First-principles data

trigonal Mg2BeHg3Te6 in P3m1, on the lattice of Mg2BeCd3Te6
functional: MN15
calculated band gap: 1.72 eV